v2-sregTM run on LaRhNiSnSb [P4/nmm], Rh_Sb (q = 0), supercell size: 30 atoms finished: near-Fermi-level density of states (DOS, window half-width ≈ 0.4 eV) = 0.659 states/eV per atom
r2SCAN meta-GGA run on ordered Ga₀.₆Al₀.₄As [I4̄m2], (100) facet, film thickness 4.0 Å finished: average nearest-neighbor distance ⟨dNN⟩ = 2.388 Å, distance between the top and bottom atomic planes of the slab = 2.954 Å, shortest interatomic distance d_min = 2.384 Å
r2SCAN meta-GGA run on Ba₄SO₃ [P4̄3m] finished: formation energy = -2.52 eV atom⁻¹
DFT-LDA run on Pb₃Sn₂Se₅, film, in (010) orientation,, ~9 Å slab cut parallel to {100} of the cubic parent structure, with Zn occupying the outermost Sn sites finished: calculated bandgap energy = 0.29 eV
DFT (PBEsol) run on CdHgZn₂S₄ [I4̄] finished: crystallographic density Dx = 5.408 g/cm^3, average nearest-neighbor distance ⟨dNN⟩ = 2.377 Å, lattice parameter along the a axis = 5.631 Å, cell length c = 11.08 Å, avg. distance from Hg to its 4 NNs = 2.545 Å, avg. distance from Cd to its 4 NNs = 2.522 Å
SCAN run on CuCrS₂ [R3m], (112̄0) facet, film thickness 5.2 Å (remark: doubtful: it includes the strain energy of another functional's geometry) finished: γ_surf = 0.87 J/m2
SCAN+rVV10 run on SrNiTeO₆ [P312], (112̄0) facet, film thickness 7.5 Å (remark: doubtful: it includes the strain energy of another functional's geometry) finished: γ_surf = 1.64 J/m2
DFT-LDA run on MgHfAs₂ [R3m] finished: calculated bandgap energy = 0.00 eV